First-principles data

1. Ga₆PN₅ [P31m], +1.5% biaxial strain in the (0001) plane, other dimensions held: DFT (PBEsol) average nearest-neighbour interatomic distance 2.000 Å, shortest P–neighbor distance in the first coordination shell 2.292 Å, maximum first-shell bond length around phosphorus 2.309 Å
2. PtPd₂NiSi₄ [Pm], +3% biaxial strain in the (001) plane, other dimensions held: DFT (PBEsol) average nearest-neighbour interatomic distance 2.402 Å, shortest Ni–neighbor distance in the first coordination shell 2.372 Å, maximum first-shell bond length around nickel 2.559 Å
3. Bi2SeTe2, sheet: DFT (PBE) average nearest-neighbour interatomic distance 3.076 Å, geometric thickness (center to center of the outermost atoms) 7.275 Å, cell length a 4.337 Å, mean distance d_avg of the 6 nearest atoms from the Bi site 3.095 Å
4. In3Al2BN6 [Cm], on the lattice of Ga3Al2BN6: DFT (PBEsol) average nearest-neighbour interatomic distance 1.764 Å, mean distance d_avg of the 4 nearest atoms from the In site 2.007 Å
5. AgCuAs₂S₂ [Pmn2₁], -3% biaxial strain in the (010) plane, other dimensions held: DFT (PBE) average nearest-neighbour interatomic distance 2.299 Å, shortest Cu–neighbor distance in the first coordination shell 2.279 Å, maximum first-shell bond length around copper 2.391 Å
6. LuVGe₄ [F222], on the lattice of ScVGe4: DFT (PBEsol) average nearest-neighbour interatomic distance 2.628 Å, mean distance d_avg of the 10 nearest atoms from the Lu site 2.787 Å
7. TiIn [P4/mmm], on the lattice of TiAl: DFT (PBEsol) average nearest-neighbour interatomic distance 2.797 Å, mean distance d_avg of the 12 nearest atoms from the In site 2.815 Å
8. ordered W₀.₅Mo₀.₅O₃, atomically thin sheet, -2% biaxial strain in its plane: r2SCAN meta-GGA average nearest-neighbour interatomic distance 1.773 Å, geometric thickness (center to center of the outermost atoms) 6.496 Å, shortest Mo–neighbor distance in the first coordination shell 1.669 Å, maximum first-shell bond length around molybdenum 2.022 Å
9. LuGaAl2O6 [R3], +2.4% biaxial strain in the (10-10) plane, other dimensions held: DFT (PBE) average nearest-neighbour interatomic distance 1.946 Å, shortest Al–neighbor distance in the first coordination shell 1.881 Å, maximum first-shell bond length around aluminum 2.092 Å
10. Ni₃Co₃Al₂ [P-6m2], on the lattice of Ir3Co3Al2: DFT (PBEsol) average nearest-neighbour interatomic distance 2.558 Å, mean distance d_avg of the 12 nearest atoms from the Ni site 2.616 Å
11. pyrochlore Cd₂Ta₂O₇, +6.75% shear strain between [001] and [110]: DFT (PBEsol) average nearest-neighbour interatomic distance 2.033 Å, shortest Cd–neighbor distance in the first coordination shell 2.196 Å, maximum first-shell bond length around cadmium 2.307 Å
12. HfZr₂S₆ [P-3m1], +0.75% shear strain between [1-100] and [11-20]: r2SCAN+D3(BJ) average nearest-neighbour interatomic distance 2.550 Å, shortest S–neighbor distance in the first coordination shell 2.538 Å, maximum first-shell bond length around sulfur 2.562 Å